Calculated properties

Task: estimate the the study of a defect in DD-RSH-CAM (with r2SCAN+rVV10's lattice and size correction) result for As vacancy in In7AlAs8 in F-43m.
Answer: depth of the deepest anion vacancy level from the nearest band edge (DD-RSH-CAM) 0.04 eV